Task: estimate the MACE-MPA-0 (machine-learned potential) result for a neutral missing Nb atom (site 1 of 2) in C4HfNb3 in R-3m (32-atom cell, from the pure elements).
Answer: defect formation energy 5.6 eV

Q: What does GGA-PBEsol give for CoFeMnPt in P4mm?
A: The computed energy gap is 0.0 eV.